We ran HSE06 on gamma-Si3N4 in Fd-3m and found that its largest eigenvalue of the κl tensor at 300 K (HSE06 + BTE) is 135.34 W/mK.
We ran r2SCAN, with independent particles on Ti3Pd4 in R-3 (gap: HSE06, wavelength: 365, period: 100, width: 30, height: 200) and found that its real part of the film's complex refractive index at 365 nm is 3.43 and its extinction coefficient κ of the film at a wavelength of 365 nm is 2.66.
When Fe5Ni in Cmmm is calculated with r2SCAN+DMFT at 600 K with a fixed double counting, paramagnetic, with an assumed rate for phonons, the DMFT resistivity at 600 K is 72 uOhm cm and the paramagnetic DMFT Seebeck coefficient at 600 K is -1 μV/K.
When BeSiSb2 in I-42d is calculated with r2SCAN+rVV10, the modulus of rigidity is 45 GPa and the tensile modulus is 109 GPa.
We ran PBEsol on Sc2ZrN3 in Immm and found that its modulus of rigidity is 176 GPa and its tensile modulus is 422 GPa.
We ran r²SCAN on AgAlSnSe4 in I-4 and found that its κph,a (300 K, r2SCAN BTE) is 1.96 W/mK, its b-axis lattice thermal conductivity at 300 K from the Boltzmann transport equation with r2SCAN is 1.96 W/mK, its c-axis phonon thermal conductivity κph at T = 300 K (Boltzmann transport equation, r²SCAN meta-GGA) is 2.13 W/mK, its mean free path above which phonons carry half of the heat at 300 K (Boltzmann transport, r²SCAN) is 72.2 nm, its average lattice thermal conductivity κL at 300 K without isotope scattering (Boltzmann transport equation, r2SCAN) is 2.03 W/mK and its 4ph scattering rate Γ_4ph normalised by the total rate for heat-carrying modes at 300 K (BTE with r2SCAN force constants) is 19.4 %.
We ran r²SCAN on HfZr4C5 in I4/m and found that its V/N is 13.0 Å³ per atom.
We ran r2SCAN's bands fitted to HSE06's (with spin-orbit coupling) on BaBAsO5 in P3121 and found that its HSE06+SOC band gap of the bands used is 5.87 eV.